With PBE+U, we obtain for Ba5Mg4Eu4 (I4/m) an E_f of 0.0 eV/atom.

Calculations on MgLi2 (Fd-3m) with PET-MAD-S 1.6 (machine-learned potential) yield an E_f of 0.0 eV/atom.